First-principles data

| formula | case | theory | remark | result |
|---|---|---|---|---|
| clean m-ZrO2(-111) | Si atom (in SiH3; bonded to 3 H, and to O of the surface) of reacted trisilylamine (split into SiH3 (on O) and H6NSi2 (on Zr)), θ = 0.75 nm⁻² | r²SCAN+rVV10 | other products may be lower | shortest Si–H bond length 1.48 angstrom; largest bonded Si–H distance 1.49 angstrom; adsorbate–surface Si–O bond length 1.64 angstrom; height relative to the topmost heavy atom of the surface before adsorption 1.5 angstrom |
| a-Al2O3 (7.2 OH/nm²) | Si atom (bonded to 3 H and Cl, and to O of the surface) of intact adsorbed SiH3Cl, θ = 0.90 nm⁻² | r²SCAN+rVV10 | one small patch, and a learned potential made the glass; the surface is metastable, as it has a lower form; a bond of the surface opens | shortest Si–H bond length 1.47 angstrom; largest bonded Si–H distance 1.48 angstrom; silicon–chlorine bond length 2.33 angstrom; adsorbate–surface Si–O bond length 1.92 angstrom; height relative to the topmost heavy atom of the surface before adsorption 0.1 angstrom |